When Ac2 Na3 Pm1 Te6 (space group C2/m, monoclinic) is calculated with r²SCAN+rVV10, the VB1–VB2 splitting is 0.00 eV.